Calculated properties

Crystal; Space group; Case; Theory; Remark; Result
LuNiC₂; Amm2; r2SCAN-optimized geometry with lattice parameters a < b < c; HSE06; the lattice has imaginary phonons at 295 K in one or more functionals; "a-axis ρ₀λ figure of merit in the constant-mean-free-path approximation 9.72 ×10⁻¹⁶ Ω m²; b-axis ρ₀λ figure of merit in the constant-mean-free-path approximation 37.2 ×10⁻¹⁶ Ω m²; ρ₀λ product along c (constant mean free path approximation) 112 ×10⁻¹⁶ Ω m²; ρλ (constant λ, from direction-averaged σ) 21.6 ×10⁻¹⁶ Ω m²"
BeSe; F-43m; slip by 1/2[1-10] on (111), in the glide set; r²SCAN; not checked against measurements; "γus (normal and lateral relaxation) 982 mJ/m²; u_max/u_slip on the γ-line, relaxed both normal to the plane and sideways 0.75"
a-InGaZnO (In:Ga:Zn = 4:1:1); -; "O atom (bonded to 2 In and 2 Ga; 2.98 Å from the defect) at an O vacancy (charge 0; the missing O was bonded to 2 In and 2 Ga; nearest metals Ga at 1.5 Å, Ga at 1.7 Å, In at 2.3 Å, In at 2.4 Å and Ga at 3.4 Å)"; LAK on r2SCAN geometries; "such values missed their lab check; a learned potential made the glass; the structure isn't a minimum in HSE06"; ¹⁷O quadrupole coupling C_Q (eQV_zz/h) -2.08 MHz
CH₃F adsorbate on the (101) surface of α-cristobalite SiO₂ with a single silanol coverage of 4.9 per nm²; -; not dissociated, surface concentration 0.61E14 cm-2; r2SCAN+rVV10; -; "min. d(H···F), H-bond with surface O-H as the donor 1.77 Å; maximum change in C–F bond length upon adsorption 0.026 Å; maximum change in C–H bond length upon adsorption -0.004 Å"